| crystal | symmetry | functional | centre of the most intense infrared absorption band [cm-1] | integrated molar absorption coefficient of the strongest IR band [km/mol] | total intensity of the IR-active modes [km/mol] | highest polar longitudinal optical phonon frequency [cm-1] |
|---|---|---|---|---|---|---|
| Ba2GeO4 | P21/c | r2SCAN meta-GGA | 701 | 547 | 4071 | 798 |
| C7H6N4Zn | C2/c | r2SCAN+rVV10 and r2SCAN | 1092 | 148 | 1245 | 3212 |
| SrAlO(BO3) | Pccn | r2SCAN meta-GGA | 1270 | 958 | 4782 | 1411 |
| ZnAl2Te4 | I-4 | r2SCAN+rVV10 and r2SCAN | 321 | 493 | 1765 | 338 |
| RbNi(CN)2Br | I4/mmm | r2SCAN and HSE06 | 2196 | 416 | 772 | 2202 |
| gallium(III) phosphite | P6_3/m | r2SCAN meta-GGA | 1182 | 2348 | 10321 | 2537 |
| skutterudite iridium triphosphide | Im-3 | r2SCAN meta-GGA | 286 | 820 | 1021 | 496 |
| silver potassium carbonate | Ibca | r2SCAN meta-GGA | 1473 | 1383 | 3235 | 1559 |
| Nb2Co2InSb | I-42d | r2SCAN meta-GGA | 260 | 1772 | 4803 | 313 |
| Ba5Sc6O14 | Cmc21 | r2SCAN meta-GGA | 550 | 3013 | 18534 | 745 |
| 4H-BaSrMn2O6 | - | r2SCAN+U and HSE06 | 535 | 4120 | 11894 | 773 |
| Ag(AsF6)F | Imma | r2SCAN and HSE06 | 529 | 599 | 2281 | 774 |
| Mn5O8 | C2/m | r2SCAN+U and HSE06 | 437 | 2425 | 11285 | 731 |
| TbVO4 | I41/amd | r2SCAN meta-GGA | 794 | 2803 | 5608 | 968 |
| BaSnS3 | Pnma | r2SCAN+rVV10 and r2SCAN | 167 | 669 | 2173 | 340 |
| Tl2SiSe3 | P-1 | r2SCAN+rVV10 and r2SCAN | 388 | 550 | 1394 | 468 |
| AgBSe2 | I-42d | r2SCAN meta-GGA | 578 | 481 | 1098 | 596 |
| V2Si2O7 | P-1 | r2SCAN+U and HSE06 | 896 | 2148 | 10569 | 1289 |
| BaY2Te4 | Pnma | r2SCAN+rVV10 and r2SCAN | 130 | 385 | 1800 | 202 |
| CaV2O5 | Cmcm | r2SCAN+U and HSE06 | 518 | 1777 | 5971 | 1077 |
| C6H6AgClO4 | Cmcm | r2SCAN+rVV10 and r2SCAN | 1082 | 805 | 3221 | 3198 |
| Ba4TeSe3 | Pmmm | r2SCAN+rVV10 and r2SCAN | 98 | 354 | 1419 | 169 |
| C8H6O5Zn | C2/c | r2SCAN+rVV10 and r2SCAN | 3294 | 2226 | 10972 | 3360 |
| Te2SO4F6 | P2_12_12_1 | r2SCAN meta-GGA | 1086 | 1559 | 7732 | 1157 |
| NdY3S6 | P21/m | r2SCAN meta-GGA | 192 | 1180 | 5521 | 364 |
| Sr3Al2N4 | Pnna | r2SCAN meta-GGA | 545 | 1769 | 8382 | 758 |
| vaterite-type YBO3 | C2/c | r2SCAN meta-GGA | 1008 | 1233 | 4721 | 1199 |
| Li2SeO4·H2O | P2_1 | r2SCAN meta-GGA | 3485 | 530 | 4789 | 3654 |
| InVO4 | I41/amd | r2SCAN meta-GGA | 793 | 3192 | 6116 | 953 |
| Cs4In2S5 | P-1 | r2SCAN+rVV10 and r2SCAN | 260 | 404 | 2377 | 360 |
| Zn2VO4 | Imma | r2SCAN+U and HSE06 | 259 | 1209 | 6732 | 786 |
| Y6NbO12 | R-3 | r2SCAN and PBEsol | 329 | 5360 | 19023 | 576 |